Calculated properties

- hexagonal Mg₃BN₃ in P6₃/mmc, platinum substitutional on boron (Pt(B)), 1 of 6 replaced: r2SCAN unit-cell edge length a 3.555 Å, c lattice constant 16.18 Å, mean distance between the dopant and its 2 nearest neighbours 1.843 Å, ΔV_atom/V_atom 2.246 %
- TaMoS2Se2 in Pmc21, neutral Ta-on-Mo antisite, 24-atom cell, from the pure elements: rVV10 defect formation enthalpy ΔHf -0.48 eV
- orthorhombic ordered Sr₀.₇₅Ca₀.₂₅S in Cmmm, phosphorus substitutional on sulfur (P(S)) (next to 1 Ca and 5 Sr), 1 of 16 replaced: HSE06 (remark: doubtful: two programs disagree under PBEsol) highest spin magnetic moment among all atomic sites 0.635 Bohr magnetons
- Mg2GeO4 in Fd-3m, P substituting for O, 1 in 32: PBEsol+SOC net magnetic moment of the simulation cell (spin only) 0.999 Bohr magnetons, highest spin magnetic moment among all atomic sites 0.343 Bohr magnetons, maximum absolute local orbital moment 0.107 Bohr magnetons
- CoNiGe in P-62m, (10-10) surface, 17.1 Å film: PBEsol (remark: doubtful) total magnetic moment per atom 0.11 μB/atom
- tetragonal Ag₉ZnIn₂ in P4/mmm, neutral native silver interstitial (Agᵢ), supercell of 24 atoms: HSE06 DOS near EF (about ±0.4 eV) 0.239 states/eV per atom
- hexagonal Y₂NiAs₂ in P6₃/mmc, erbium substitutional on yttrium (Er(Y)), 1 of 12 replaced: PBEsol+DMFT largest local d moment surviving at long times in the paramagnet 0.035 Bohr magnetons, max. d-shell μ_inst 0.957 Bohr magnetons
- La2Ir4RhGe3 in P-4m2: r2SCAN unit-cell edge length a 4.249 Å, c lattice constant 10.35 Å